Within GAM, Cu2Fe2La3Si4 (Immm, orthorhombic) is found to have a density of states within about 0.4 eV of the Fermi level of 0.763 states/eV per atom.
Within SG4, an In atom occupying a Zn lattice site (In_Zn) in MgNi4Zn (F-43m, cubic) (1/4 substitution) is found to have a density of states within about 0.4 eV of the Fermi level of 0.976 states/eV per atom.
Within LDA, a Sb atom occupying a Se lattice site (Sb_Se) (3-fold site) in Se3V2 (P2_1/m, monoclinic) (1/18 substitution) is found to have a density of states within about 0.4 eV of the Fermi level of 0.783 states/eV per atom.
A Cl atom occupying a C lattice site (Cl_C) in CNi3 (R-3c, rhombohedral) (12.5% Cl-doped) was studied in r2SCAN-L, where its density of states within about 0.4 eV of the Fermi level equals 0.671 states/eV per atom.
A neutral Ni-on-Cu antisite (Ni_Cu) (site 1 of 2) in Cu2In2NiRhZr2 (P-4m2, tetragonal) (calculated in a cell of 32 atoms) was studied in r2SCAN, where its density of states within about 0.4 eV of the Fermi level equals 0.561 states/eV per atom.
Neutral C at an interstitial site (C_i) in AsTa3 (P1, triclinic) (calculated in a cell of 32 atoms) was studied in r2SCAN+rVV10, where its density of states within about 0.4 eV of the Fermi level equals 0.516 states/eV per atom.
A neutral Zr monovacancy (V_Zr) (site 1 of 4) in CGa4N3Zr8 (P-3m1, trigonal) (calculated in a cell of 48 atoms) was studied in HSEsol, where its density of states within about 0.4 eV of the Fermi level equals 0.291 states/eV per atom.
A neutral Ti monovacancy (V_Ti) (next to 3 Cu and 5 Ru) in CuRu3Ta2Ti2 (R3m, rhombohedral) (calculated in a cell of 32 atoms) was studied in EV93, where its density of states within about 0.4 eV of the Fermi level equals 0.530 states/eV per atom.